HSE12s+SOC gives Cs3TeO3F3 (R3) a calculated minimum direct band gap of 5.161 eV.